{"formula": "gas-phase reaction Nb((CH3)3CN)(N(CH3)2)3 → Nb(CH3C(CH3)N)(N(CH3)2)3 + CH3", "xc": "a collision-limit estimate on ωB97M(2)//PBE0-D3(BJ) with Lindemann falloff", "remark": "not checked against measurements", "log10 of an upper bound on the rate constant in s⁻¹ (300 °C, in 100 Pa of N2)": -8.0}
{"formula": "surface-fluorinated wurtzite ZnO(10-10), θ(F) = 11.9 nm⁻²", "case": "reaction Zn(NH3)* + NH3(g) → Zn(NH3)2* at a top Zn atom (originally bonded to 4 F and 1 O), lateral cell area of 1.34 nm²", "xc": "RPBE//r2SCAN+rVV10", "remark": "not checked against measurements; the surface is metastable, as it has a lower form", "reaction energy of the ligand's uptake [eV]": -0.51}
{"formula": "gas-phase dipolar dissociation e⁻ + VO → V⁺ + O⁻ + e⁻", "xc": "ωB97M-V//ωB97X-D3(BJ)", "remark": "not checked against measurements; unsure, as CCSD(T) disagrees", "thermochemical threshold energy at 0 K [eV]": 11.21}
{"formula": "β-Si3N4", "case": "Si-site As, charge 0, spin 1/2, about Cs symmetry, nucleus: Si with 4 N at 1.72 to 1.74 Å, 5.87 Å from the atom with the most spin, mean of 2 alike", "xc": "r2SCAN on HSE06 geometries", "remark": "this charge is never the stable one", "net spin on the atom (in its Voronoi cell) [electrons]": 0.004}